First-principles data

PBEsol gives the B_i⁰ defect in Ti2PtSi2 (titanium platinum silicide) (space group P4/mbm) (30-atom host supercell, chemical potentials taken from the elemental phases) a formation enthalpy of 0.83 eV.

r2SCAN predicts that the Fe_Ti⁰ defect (site 3 of 3) in ordered Zr0.25Ti0.75Fe (space group P4/mmm) (32-atom host supercell, chemical potentials taken from the elemental phases) (remark: doubtful) has a formation enthalpy of 1.01 eV.

r2SCAN predicts that the Vac_Co⁰ defect (site 2 of 4) in TiNb3Co8 intermetallic (space group P3m1) (calculated in a cell of 36 atoms) (remark: doubtful) has an average outward breathing displacement of the defect's nearest neighbours of -0.094 angstrom and a greatest distance moved by any host atom of 0.099 angstrom.

PBEsol predicts that Sr2CdSb2 (strontium cadmium antimonide) (space group Cmc21) has a ΔEf of -0.85 eV atom⁻¹.

HSE06 predicts that the (100) surface of Ba2O (space group P4/nmm) (7.6 Å film) has a density of states within about 0.2 eV of the Fermi energy of 0.786 states/eV per atom.

PET-OMAD-S (machine-learned potential) gives the Bi_Ge defect (site 1 of 3) in ordered Zr0.5Ti0.5NiGe2 (space group P4mm) (1 in every 16 substituted) a substitutional energy of 1.50 eV.

rVV10 gives NbW4S5Se5 (space group Cm) a density of states within about 0.4 eV of the Fermi energy of 0.276 states/eV per atom.

mBEEF predicts that the Vac_S⁰ defect in a sheet of manganese disulfide (Mn-rich limit, 36-atom supercell) (remark: doubtful: it includes the strain energy of another functional's geometry) has a formation enthalpy of 0.05 eV.